DFT results

1. half-Heusler BiRhHf: HLE16 (remark: doubtful: the gap is so narrow that the bands may be inverted) hole mass (harmonic mean over directions) 0.190 m_e
2. Al2B4As3Sb3 in P3m1: DFT-LDA hole mass (harmonic mean over directions) 0.276 m_e